Simulation summary

- Zr4PdAg in I422, no. 97: PET-OMAD-S (machine-learned potential) lowest q = 0 optical phonon frequency ν_opt (minus sign if imaginary) 63.51 cm-1
- TlCl2Br in Cm, no. 8: rev-vdW-DF2 lowest q = 0 optical phonon frequency ν_opt (minus sign if imaginary) 29.85 cm-1
- TiPt6Pd in P4/mmm, no. 123, +1% biaxial strain parallel to (001): DFT (r2SCAN) lowest q = 0 optical phonon frequency ν_opt (minus sign if imaginary) 86.78 cm-1
- Ba2MgS2I2 in I4/mmm, no. 139: BLYP+D3(BJ) lowest q = 0 optical phonon frequency ν_opt (minus sign if imaginary) 54.49 cm-1
- In4Ga3P3As4 in R3m: PET-OMAD-S (machine-learned potential) lowest q = 0 optical phonon frequency ν_opt (minus sign if imaginary) 27.65 cm-1
- ZrAuAl in P63/mmc, no. 194, +1.5% [11-20] uniaxial strain: PET-OMAD-S (machine-learned potential) lowest q = 0 optical phonon frequency ν_opt (minus sign if imaginary) -41.63 cm-1
- K2NiF4-type Ba2ZrO4, -4.5% biaxial strain parallel to (001): SevenNet-l3i5+D3(BJ) (machine-learned potential) lowest q = 0 optical phonon frequency ν_opt (minus sign if imaginary) 93.33 cm-1
- HgPb3Se3Te in R3m: DFT (PBEsol) lowest q = 0 optical phonon frequency ν_opt (minus sign if imaginary) 31.07 cm-1
- B4N2PAs in P3m1: DFT (PBEsol) lowest q = 0 optical phonon frequency ν_opt (minus sign if imaginary) 127.5 cm-1
- Rb3SO4F in P-43m, no. 215: SevenNet-l3i5 (machine-learned potential) lowest q = 0 optical phonon frequency ν_opt (minus sign if imaginary) 31.71 cm-1
- Cd3Hg2S2Te3 in Imm2, no. 44: DFT (PBEsol) lowest q = 0 optical phonon frequency ν_opt (minus sign if imaginary) 21.53 cm-1
- Mg2LaZn2 in I4/mmm, -3% biaxial strain in the (110) plane, other dimensions held: DFT (PBEsol) lowest q = 0 optical phonon frequency ν_opt (minus sign if imaginary) 100.8 cm-1
- Au3Cu5 in Cmmm, no. 65, pressurized to 9 GPa: DFT (PBEsol) lowest q = 0 optical phonon frequency ν_opt (minus sign if imaginary) 69.06 cm-1
- FePd in I41/amd, +1% biaxial strain in the (001) plane, other dimensions held: MEAM (force field) lowest q = 0 optical phonon frequency ν_opt (minus sign if imaginary) 131.0 cm-1
- CaSb2O6 in C2/m: DFT (PBEsol) lowest q = 0 optical phonon frequency ν_opt (minus sign if imaginary) 143.4 cm-1, mean high-frequency relative permittivity 3.854, direction-averaged n(0) 1.963
- MgY2O4 in Fd-3m, no. 227: DFT (PBEsol) lowest q = 0 optical phonon frequency ν_opt (minus sign if imaginary) 63.28 cm-1, mean high-frequency relative permittivity 3.766, direction-averaged n(0) 1.941, signed birefringence (n_ε − n_ω) 0.000
- ScCuS2 in P-421m, no. 113: MACE-MPA-0 (machine-learned potential) lowest q = 0 optical phonon frequency ν_opt (minus sign if imaginary) 77.87 cm-1
- BaCa2O3 in Immm, no. 71: MACE-MPA-0 (machine-learned potential) lowest q = 0 optical phonon frequency ν_opt (minus sign if imaginary) -94.66 cm-1
- chalcopyrite CdGeP2 in I-42d, -1% biaxial strain in the (001) plane: hybrid DFT (HSE06) lowest q = 0 optical phonon frequency ν_opt (minus sign if imaginary) 66.30 cm-1
- Ta3S2 in I4/mmm, no. 139: vdW-DF-cx lowest q = 0 optical phonon frequency ν_opt (minus sign if imaginary) 68.69 cm-1
- MoCu3Al2 in P4/mmm, no. 123: hybrid DFT (HSE06) lowest q = 0 optical phonon frequency ν_opt (minus sign if imaginary) 112.5 cm-1
- Li3LaAs2 in P-3m1, no. 164: hybrid DFT (HSE06) lowest q = 0 optical phonon frequency ν_opt (minus sign if imaginary) 106.7 cm-1
- Mg2Sc3Cu in P4/mmm, no. 123: DFT (PBEsol) lowest q = 0 optical phonon frequency ν_opt (minus sign if imaginary) 88.20 cm-1
- Sn4SSeTe2 in R-3m, no. 166, fixed Pb4SSeTe2 cell: DFT (PBEsol) lowest q = 0 optical phonon frequency ν_opt (minus sign if imaginary) -63.03 cm-1